compound & system & functional & remark & result \\
\hline
the reaction BCl3* → BCl2* + Cl* on Mo(321) precovered with 23.4 B per nm² & 1.11 nm² cell & r²SCAN+rVV10//rev-vdW-DF2 & the same calculation in rev-vdW-DF2 missed its lab check on clean surfaces' barriers; the surface itself rearranges; the layer rearranges into a lower form than its reference; the layer has a lower arrangement that the search missed; the saddle has no imaginary mode on a rigid slab; counts from the reactant's rearranged layer & transition-state energy relative to the separately adsorbed products 0.26 eV \\
H2* → 2 H* step over Ru(10-15) with ethylcyclopentadienyl (EtCp) preadsorbed at 2.4 ligands/nm² & 1.69 nm² of surface per periodic cell & RPBE//rev-vdW-DF2 & - & transition-state energy relative to the separately adsorbed products 0.79 eV; apparent activation barrier, referenced to the gas-phase reactant 0.16 eV \\
bond cleavage in MoF6* forming MoF5* + F* on Si-terminated tetragonal MoSi2(112) after preadsorption of 9.7 F atoms nm⁻² & 1.24 nm² of surface per periodic cell & r²SCAN+rVV10//rev-vdW-DF2 & the same calculation in rev-vdW-DF2 missed its lab check on clean surfaces' barriers; the surface itself rearranges; the layer rearranges into a higher form than its reference, and a lower one may exist; an adsorbed state may be short-lived; it may split as it lands; the barrier may be too high, as the path starts above the reactants' lowest state; may include a further rebuilding of the surface & transition-state energy relative to the separately adsorbed products 0.47 eV \\